formula; space group; functional; result; measured
Co1 Cr1 F6 Tl1; Cm; r²SCAN+U; "mean-field transition temperature TMF 20 K; asymptotic Curie temperature -29 K; bandwidth of spin-wave excitations 4.8 meV"; -
At2 Cl2 Fr2 Sn1; I4/mmm; r²SCAN + SOC; r2SCAN-calculated gap including spin-orbit effects 1.37 eV; -
Ga6 La2 Ru1; Fm-3m; r2SCAN; "average atomic basin volume of lanthanum from Bader analysis 21.9 Å^3; average atomic basin volume of ruthenium from Bader analysis 21.2 Å^3; average atomic basin volume of gallium from Bader analysis 19.1 Å^3"; -
Cu3 Rb1 S5 Sc2; Cmcm; r2SCAN; effective mass of electrons 1.40 m0; -
B2 Cs1 F8; C2/m; r2SCAN; "dNN(B–F) 1.37 Å; dNN(Cs–F) 3.09 Å"; -
B2 Co5 Ga1 Y2; P4/mbm; r2SCAN; "Ga 4p electron count per atom (filled states) 2.5; gallium 4p band centre (filled states only, Fermi level at zero) -2.98 eV; B 2p electron count per atom (filled states) 2.6; boron 2p band centre (filled states only, Fermi level at zero) -3.73 eV"; -
Sr3Co2O6; C2/c; r²SCAN+U; "average atomic basin volume of strontium from Bader analysis 15.5 Å^3; average atomic basin volume of cobalt from Bader analysis 8.2 Å^3; average atomic basin volume of oxygen from Bader analysis 12.7 Å^3"; -
Ho1 Mo2 O9 Sb1; C2/c; r2SCAN; "Ho 5d electron count per atom (filled states) 1.1; centroid of the occupied Ho 5d PDOS (E_VBM = 0) -3.48 eV; Mo 4d electron count per atom (filled states) 3.4; centroid of the occupied Mo 4d PDOS (E_VBM = 0) -4.28 eV; Sb 5s electron count per atom (filled states) 1.5; centroid of the occupied Sb 5s PDOS (E_VBM = 0) -5.59 eV"; -
B1 Co2 Sc1 Si1; I4mm; r2SCAN; "elastic stiffness C11 347 GPa; elastic stiffness C12 130 GPa; elastic stiffness C13 118 GPa; elastic stiffness C33 291 GPa; elastic stiffness C44 132 GPa; elastic stiffness C66 173 GPa"; -
Al3 Ba2 Si1; Pmm2; r2SCAN; "Vzz at the Si nucleus 0.64 ×10²¹ V/m²; ηQ(Si) 0.83"; -
Bi2 Ca1 Se4; R-3m; r²SCAN+rVV10 shifted to the HSE06 gap; "static index of refraction (electronic only) 3.30; high-frequency dielectric constant 10.9; index of refraction at 589 nm 4.06; optical anisotropy Δn in the long-wavelength limit 0.178; birefringence value (Δn) at λ = 589 nm 0.479; photon energy at which the direct absorption coefficient reaches 1 μm⁻¹ 1.79 eV"; -
I6 O18 Pt1 Rb2; R-3; r2SCAN; "magnitude of e²qQ/h at the I site 910 MHz; highest zero-field quadrupole resonance frequency of the I nuclei 268 MHz"; -
Ir2 Lu2 O7; Fd-3m; r2SCAN; "small-sphere absorption in water over the 400–700 nm range 0.92 μm²/μm³; small-sphere absorption in water over the 700–1350 nm range 13 μm²/μm³"; -
FrF5; C2/c; r²SCAN shifted to the HSE06 gap; "static index of refraction (electronic only) 1.95; high-frequency dielectric constant 3.81; index of refraction at 589 nm 2.41; optical anisotropy Δn in the long-wavelength limit 1.138; birefringence value (Δn) at λ = 589 nm 2.037; photon energy at which the direct absorption coefficient reaches 1 μm⁻¹ 2.46 eV"; -
As1 H9 N2 O4; P21/c; r²SCAN+rVV10; "electron effective mass at 4° from the normal to the bc plane 0.52 m0; electron effective mass perpendicular to that direction 0.51 m0"; -
Au2 Ga1 Y1 Zn2; P-3m1; r2SCAN; "Ga 4s electron count per atom (filled states) 1.5; gallium 4s band centre (filled states only, Fermi level at zero) -6.40 eV; Ga 4p electron count per atom (filled states) 2.8; gallium 4p band centre (filled states only, Fermi level at zero) -3.56 eV"; -
corundum-type Tl2O3; -; HSE06; calculated band gap with SOC 0.00 eV; Tl2O3 (Ia-3): band gap 1.4 eV
Al4 Eu1; I4/mmm; r2SCAN; "logarithmic derivative of the magnetic moment with respect to volume -0.06; B 60.3 GPa"; -
Ra3MgTa2O9; P-3m1; HSE06; calculated bandgap 4.95 eV; -
La1 Ni2 Y2; C2/c; r2SCAN; "partial DOS of La 5d states at EF per eV and La atom 0.76; partial DOS of La 4f states at EF per eV and La atom 0.11; partial DOS of Y 4d states at EF per eV and Y atom 0.84; partial DOS of Ni 3d states at EF per eV and Ni atom 0.25"; -
Sm-type Gd; -; r2SCAN; average atomic basin volume of gadolinium from Bader analysis 34.3 Å^3; -
Ca1 Cu1 O2; P21/m; r²SCAN+U; "E_above_hull 83 meV per atom; ρ_calc 4.58 g cm⁻³"; -
C14H15N3O; P21; r²SCAN+rVV10 shifted to the HSE06 gap; "static index of refraction (electronic only) 1.74; high-frequency dielectric constant 3.01; index of refraction at 589 nm 1.77; optical anisotropy Δn in the long-wavelength limit 0.153; birefringence value (Δn) at λ = 589 nm 0.169; Abbe number 30"; -
C10H8F5O4Re; P-1; r²SCAN+rVV10 shifted to the HSE06 gap; "n (λ = 589 nm, E at 42° to a) 1.70; RI at 589 nm (vibration direction 36° from b) 1.91; n(589 nm) at 48° from c 1.95"; -
NiPdSn4; P4/mmm; r2SCAN; DOS at EF 0.37 per eV per atom; -
Sr2Pt4In3; Cmce; r2SCAN; "unscreened Drude plasma frequency ħω_p 3.62 eV; minimum unscreened plasma energy over polarizations 3.22 eV; lowest plasmon frequency 12.00 eV; −ε′/ε″ (633 nm) 0.57; solar absorptance of an opaque sample 36 %; visible transmittance T_vis at a film thickness of 10 nm 35 %"; -
Fe1 N4 Sr1 Ta2; Cmcm; HSE06; calculated bandgap 0.00 eV; -
La1 Pt2 Y1; Amm2; r2SCAN; "average QTAIM charge of La 1.50 e; average QTAIM charge of Y 1.75 e; average QTAIM charge of Pt -1.63 e"; -
Ag2 Ga2 Sc1; R-3m; r2SCAN; "interband contribution to ε2 at 0.5 eV 40; interband contribution to ε2 at 0.75 eV 34; interband contribution to ε2 at 1 eV 32; interband contribution to ε2 at 1.25 eV 36; interband contribution to ε2 at 1.5 eV 28; interband contribution to ε2 at 2 eV 16"; -
Ag1 F4 In1; C2/c; r2SCAN; "dNN(In–F) 2.02 Å; dNN(Ag–F) 2.43 Å"; -
Bi1 In1 La6; P4/mmm; r2SCAN; "shear modulus 21.7 GPa; modulus of elasticity in tension 55.2 GPa; ν 0.27; ρ_calc 7.33 g cm⁻³; B 40.5 GPa; universal anisotropy 0.54"; -
Co1 Hf1 Sc2; Cmcm; r2SCAN; maximum spin moment within an atomic sphere 0.52 μ_B; -